Formula; Symmetry; Functional; Theoretical largest eigenvalue gap in the neighborhood of the Fermi level [eV]; Theoretical gap between the highest occupied and lowest unoccupied levels [eV]
K3Ta2NbO9; Cmmm; mBJ; 2.912; 2.912